Simulation summary

formula & space group & system & theory & remark & result \\
\hline
UBi2O6 & P-3m1 & - & LDA+U & without LO-TO splitting & ω$_{max}$(Γ) 646 cm^-1 \\
MnNi$_{2}$Al$_{5}$ & I4/mmm & - & MACE-MPA-0 (machine-learned potential) & - & elastic constant C$_{44}$ 76.78 GPa; Poisson's ratio (Hill) 0.278; longitudinal wave velocity of the polycrystalline aggregate 6.338 km s⁻¹; transverse elastic wave velocity in the polycrystal 3.515 km s⁻¹; Debye temperature derived from elastic moduli 491.9 K \\
GaAl$_{2}$As$_{3}$ & P3m1 & +2.4% isotropic strain within the (0001) plane & PBEsol & - & computed band gap 0.69 eV \\
ZrSnSe$_{2}$Te$_{2}$ & P-3m1 & -1.5% isotropic strain within the (0001) plane & r²SCAN+D3(BJ) & - & computed band gap 0.00 eV \\
FeSbO$_{4}$ & I4$_{1}$/a & P = 6 GPa & TASK & - & max. atomic spin moment m$_{s}$ 4.229 μ_B \\
FeRuGa & Cm & - & r2SCAN & not the ground state; doubtful: it includes the strain energy of another functional's geometry & formation enthalpy -0.12 eV/atom \\
ScPb & Pnma & - & PBEsol & - & compression modulus 68 GPa \\
MgCdZn$_{2}$S$_{4}$ & I-42m & +1.5% isotropic strain within the (001) plane & PBEsol & - & computed E$_{g}$ (direct) 1.948 eV \\